Compound; Space group; System; Theory; Remark; Result
alpha-mercury(I) molybdate; -; -; HSE06; -; calculated smallest direct gap 2.722 eV
HfBaSb2O8; C2/m, no. 12; biaxial ε_∥ = -1.5%, (001) plane; r²SCAN; -; calculated smallest direct gap 3.144 eV
AlYCl6; C2, no. 5; biaxial ε_∥ = -2%, (001) plane; r2SCAN+D3(BJ); -; calculated smallest direct gap 5.105 eV
C10H10Br6IN2P; C2/m, no. 12; under an applied pressure of 1 GPa; DD-r2SCANH; -; calculated smallest direct gap 2.752 eV
Pb2CaS3; I4/mmm, no. 139; -; HSE06; -; "calculated smallest direct gap 1.626 eV; directional harmonic mean hole mass ⟨1/m_h*⟩⁻¹ 0.207 m₀"
Hf4Cd3MgN8; C2, no. 5; -; revTPSS; -; calculated smallest direct gap 1.840 eV
TeSe2; R-3m, no. 166; -; r2SCAN+D3(BJ); -; calculated smallest direct gap 0.176 eV
LaAlRu2O6; R3; -; LDA; doubtful: the gap is so narrow that the bands may be crossed or inverted; calculated smallest direct gap 0.285 eV
C2H6Zn; P21/c, no. 14; -; HSE06+D3(BJ); -; calculated smallest direct gap 5.701 eV
Pt2La2O7; Fd-3m, no. 227; -; WC; -; calculated smallest direct gap 1.251 eV
SnPb3Hg2S6; P3m1, no. 156; -; HSE06; -; calculated smallest direct gap 0.778 eV
CaPb4O5; I4/m, no. 87; -; HSE06; -; calculated smallest direct gap 1.396 eV